DFT results

Compound & Symmetry & System & Theory & Result \\
\hline
ordered Ag2ZnSiSe1.5S2.5 & No. 1 & +3% uniaxial strain along [100] & PET-OMAD-S (machine-learned potential) & energy relative to the unstrained cell 4.994 meV/atom; uniaxial stress, positive in tension 2.502 GPa \\
SrCaNI & No. 164 & -1.5% biaxial strain in the (0001) plane, other dimensions held & vdW-DF-cx & energy relative to the unstrained cell 4.894 meV/atom; mean in-plane stress, positive in tension -2.145 GPa \\
K2NiF4-type Ba2SnO4 & - & +3% uniaxial strain along [100] & DFT (PBEsol) & energy relative to the unstrained cell 6.539 meV/atom; uniaxial stress, positive in tension 4.342 GPa \\
AlSiCN & No. 156 & +1.5% biaxial strain in the (11-20) plane & DFT (PBEsol) & energy relative to the unstrained cell 6.717 meV/atom; mean in-plane stress, positive in tension 6.888 GPa \\
Mg2Cd4TeSSe4 & No. 12 & -1.5% biaxial strain in the (001) plane & DFT (PBEsol) & energy relative to the unstrained cell 3.672 meV/atom; mean in-plane stress, positive in tension -1.812 GPa \\
Cu2GaBTe4 & No. 82 & +1% uniaxial strain along [100], other dimensions held & rev-vdW-DF2 & energy relative to the unstrained cell 0.544 meV/atom; uniaxial stress, positive in tension 0.793 GPa \\
BeZn4S3Te2 & No. 160 & +1% biaxial strain in the (10-10) plane & DFT (r2SCAN) & energy relative to the unstrained cell 1.622 meV/atom; mean in-plane stress, positive in tension 1.169 GPa \\
ZrTiPt2Si2 & P-4m2 & -0.8% biaxial strain in the (100) plane & MACE-MPA-0+D3(BJ) (machine-learned potential) & energy relative to the unstrained cell 2.005 meV/atom; mean in-plane stress, positive in tension -2.312 GPa \\